Compound; Symmetry; System; Theory; Remark; Result
Ru5AuGa6 (001) surface; #71; 6.4 Å thick; r2SCAN+rVV10+SOC; -; vacuum work function 4.87 eV
TlGeSbBr6; P312; (11-20) surface, 14.3 Å film; PBEsol; -; E_vac − E_VBM 5.93 eV
Mg14InGa; #123; Pb-on-Ga substitution, 1/4 substitution; PBEsol; doubtful; D(E) averaged from about 0.4 eV below to about 0.4 eV above EF 0.390 states/eV per atom
ZrNb2MoS8; #156; Cr-on-Nb substitution (site 1 of 2), 1/6 substitution; PBEsol+DMFT; -; "largest long-lived d-shell local moment in the paramagnetic state 2.024 Bohr magnetons; instantaneous d-shell moment (maximum over sites) 2.633 Bohr magnetons"
AuSb; #62; Bi-on-Sb substitution, 1/16 substitution; HISS; -; D(E) averaged from about 0.4 eV below to about 0.4 eV above EF 0.300 states/eV per atom
Co2AlSi2; P-3m1; In substituting for Al, 1 in 9; PBEsol; -; ΔE_sub 2.08 eV
MnFe3Si8; #123; As-on-Si substitution (site 1 of 4), 12.5% As doping; PBEsol+DMFT; -; "largest long-lived d-shell local moment in the paramagnetic state 0.336 Bohr magnetons; instantaneous d-shell moment (maximum over sites) 1.810 Bohr magnetons"
Zn3In2Ge3N8; Cmm2; neutral In vacancy (site 2 of 2), 32-atom cell, from the pure elements; HSE06; doubtful: it includes the strain energy of another functional's geometry; formation enthalpy 5.05 eV
Y4ZnAl3 (110) surface; #123; 5.0 Å thick; r2SCAN+SOC; -; theoretical energy gap 0.00 eV
alpha-NaHg (001) surface; -; 7.7 Å thick; LDA; -; vacuum work function 3.20 eV
Sc3SbTe2; #15; -; WC; -; D(E) averaged from about 0.4 eV below to about 0.4 eV above EF 0.669 states/eV per atom
Ce2GeBr2; #164; -; r2SCAN+D3(BJ); doubtful: the cell isn't fully relaxed; "D(E) averaged from about 0.4 eV below to about 0.4 eV above EF 1.582 states/eV per atom; spin polarization P close to the Fermi level 93.39 %; maximum local spin moment 0.929 Bohr magnetons"
SnGe6Si; #8; In-on-Ge substitution (site 4 of 12), 1/36 substitution; PBEsol; -; ΔE_sub 0.44 eV
Ba4Se3Te; #47; -; r2SCAN; -; "directionally averaged hole effective mass (harmonic mean) 0.520 m0; Voigt–Reuss–Hill shear modulus 21.41 GPa; aggregate Young's modulus Y (VRH) 53.68 GPa; Poisson's ratio νH in the Hill approximation 0.254; isotropic aggregate VP 3.631 km/s; shear sound speed (polycrystalline) 2.086 km/s"
Mn2Fe5Ni3; #10; neutral missing Ni atom (next to 8 Fe and 4 Ni), 40 atoms per supercell; PBEsol; doubtful; "D(E) averaged from about 0.4 eV below to about 0.4 eV above EF 1.139 states/eV per atom; spin polarization P close to the Fermi level -8.38 %; cell spin magnetic moment 35.09 Bohr magnetons; maximum local spin moment 2.529 Bohr magnetons"
Tl2WCl4Br2; C2/m; -; r2SCAN; -; D(E) averaged from about 0.2 eV below to about 0.2 eV above EF 1.147 states/eV per atom